At the PBEsol level, the band of the rock of CH3 bonded to C (mixed with the twist of CH2 bonded to C and Ir; the higher in wavenumber of 2 such; one mode per cell) at the reacting site before the step Et* + H* → C2H6 (earlier: C2H6 dissociates at a bond to H) on clean (111) surface of iridium (1.0 nm² supercell) (remark: not checked against measurements) shows an absolute IR intensity A per cell (E-field perpendicular to the surface) of 0.0 km/mol. At the RPBE on rescaled PBEsol geometries level, the (112) surface of TiN (Fm-3m) (unreconstructed, vicinal to Ti-ended (111), second lowest-energy edge termination in PBEsol at midway chemical potentials, whose least coordinated atom is Ti with 3 neighbours, with 0.33 more N atoms per period than the crystal and its terraces would have) (remark: not checked against measurements) shows a surface energy (chemical potentials midway between the pure elements' limits) of 2.6 J m⁻². According to RPBE, diffusion of the pair of substitutional Cl and a vacancy on N sites along the (11-22) twin boundary in WC-type TaN (remark: not checked against measurements; not relaxed in its magnetic state) has a defect formation energy at the boundary minus that of the same defect in bulk TaN of -4.85 eV. According to r2SCAN, a Ga atom (bonded to 4 O; 2.60 Å from the defect) at interstitial H (charge -1; as a hydroxyl; nearest metals Ga at 2.4 Å, Ga at 2.6 Å, Ga at 2.6 Å, In at 2.7 Å and In at 3.4 Å) in a-In-Ga-O (cation ratio In:Ga = 1:1) (remark: not checked against measurements; a learned potential made the glass; metals trap two of the electrons, and in HSE06 such forms are almost never as stable as charge +1; without the cell's charged background, about 0.2 eV higher per unit of positive charge; with the core hole its sign may differ) has an initial-state Ga 1s core-level shift (CLS) from the mean Ga binding energy in the defect-free film of 0.11 eV and an initial-state Ga 1s core-level binding energy shift relative to the same atom in the defect-free structure of 0.44 eV. At the r²SCAN ΔSCF on r²SCAN+rVV10 geometries level, an F atom (bonded to C) of intact adsorbed CF2 on Mo(110), with half a layer of O in threefold hollows (2×1) (coverage 0.89 per nm²) (remark: its lab check passed, but had no case like this) shows a F 1s core-level binding energy (CLBE, Fermi-level reference, aligned to one measured peak) of 685.63 eV. At the r²SCAN on HSE06 geometries level, Sn-site Ru (Ru_{Sn}) in rutile SnO2 (P42/mnm, No. 136) (charge 0, spin 1, about D2h symmetry, nucleus: O with 3 Sn at 2.06 to 2.07 Å, 4.25 Å from the atom with the most spin, mean of 8 alike) shows a ¹⁷O quadrupole coupling constant of 6.38 MHz and a Voronoi spin population of the atom of 0.003 electrons. At the PBEsol on rescaled r²SCAN geometries level, an interstitial F atom (F_{i}) in Nb (Im-3m, No. 229) (energetically favored site, fluorine surrounded by 6 Nb, supplied by HF decomposition giving off H2) (remark: not checked against measurements) shows a solution energy without ZPE correction of 1.08 eV and a ZPE-corrected solution energy (ZPE from r2SCAN) of 1.02 eV. At the BEEF-vdW on rescaled rev-vdW-DF2 geometries level, O diffusion toward the bulk at the Al-terminated NiAl(100) surface (θ_O = 10.6 nm⁻² (7 atoms/cell), least-bound atom, IS: lowest subsurface minimum at depth ≤ 2.15 Å, FS: lowest minimum at depth 2.15–4.3 Å, rest of the adlayer still adsorbed) (remark: not checked against measurements; the layer reconstructs the surface, and other reconstructions may be lower; a whole plane shifted sideways, so it may depend on the slab's size; metastable, as a structure with a displaced host atom lies lower; the saddle leads to a state with a displaced host atom; not the effective barrier, as the route passes a lower minimum that would trap the atom) shows a transition-state energy relative to the initial state, excluding zero-point energy of 1.71 eV. At the r2SCAN level, an O vacancy paired with Si-site Mg (V_{O}–Mg_{Si}) in alpha-quartz SiO2 (total magnetization (μB): 1 for q = +1, 0 for q = 0) (remark: such values missed their lab check) shows an emission bandwidth at 0 K for electron capture by a center of charge +1 of 0.56 eV. According to HSE06, F on O's site next to a vacancy of Si in ZrSiO4 (I41/amd) (charge 0, spin 1/2, about Cs symmetry, nucleus: Si with 4 O at 1.62 to 1.64 Å, 3.38 Å from the atom with the most spin) has a Voronoi spin population of the atom of 0.000 electrons. At the HSE06+D3(BJ)//r²SCAN+rVV10 level, a 2-atom antimony cluster supported on monolayer SnS2 in the 1T phase (unreacted adsorbed state) (remark: the same calculation in r2SCAN+rVV10 missed its lab check) shows an energy of the non-flat (heaped or upright) geometry referenced to the flat-lying geometry of 0.10 eV. At the DD-PBE0 on HSE06 geometries level, Si-site Au (Au_{Si}) in 4H-SiC (4H polytype, charge +1, spin 1, on the hexagonal site of Si, about Cs symmetry, nucleus: Si with 4 C at 1.86 to 1.88 Å, 1.86 Å from the atom with the most spin, mean of 2 alike) (remark: the ground state is unsure; the isotropic part lacks core polarization) shows an A_iso(²⁹Si) of 7.03 MHz and an anisotropic ²⁹Si hyperfine constant b (A∥ = a + 2b) of -0.23 MHz.